At the BEEF-vdW level, Co2PtNi4 (Imm2) (remark: doubtful: it includes the strain energy of another functional's geometry) shows an enthalpy of formation of 0.01 eV per atom.